Simulation summary

O-Al2 dangling bond near the amorphous-Al₂O₃/monolayer-MoS₂ heterointerface, 2.0 Å into the amorphous Al2O3 from interface 2; HSE06+D3(BJ) (remark: one site in one model; shallow levels aren't counted; the defect moves or rebonds away from this site); lowest-energy charge state when the Fermi level lies at the monolayer MoS₂ valence-band edge 1 e; equilibrium charge state (E_F at the 1L-MoS₂ CBM) -1 e
hydroxylated monoclinic HfO₂ (1̄11) surface with 2.3 terminal OH/nm² and 2.3 bridging OH/nm², etch step *Hf + *OH + HCl(g) + H2O(g) → *Hf-Cl + H2O(g) + H2O(g) (HCl turning OH into H2O, with H2O as the proton's relay), 1.31 nm² cell; rev-vdW-DF2//r2SCAN+rVV10 (remark: not checked against measurements; a better way to the gas may need less); combined desorption energy of the two gas-phase products 2.34 eV